DFT results

compound	case	functional	remark	onset of the O K-edge absorption (where the cross-section reaches 0.25 Mb) [eV]	centroid of the O K-edge absorption (over 528 to 548 eV) [eV]	peak energy of the O K-edge absorption (1st of 3 peaks) [eV]	peak energy of the O K-edge absorption (2nd of 3 peaks) [eV]	peak energy of the O K-edge absorption (3rd of 3 peaks) [eV]
amorphous InGaZnO4 quenched at 3 K/ps	O atom (neighbours Zn at 1.92 Å (which has 4 O), Zn at 1.95 Å (5 O), In at 2.33 Å (5 O)), sample 2, generated by quenching, no defect introduced, smeared by 1 eV, energy axis anchored to the peak position measured for ZnO	r²SCAN with a full core hole	such values missed their lab check; a learned potential made the glass	531.18	538.51	532.9	539.0	543.8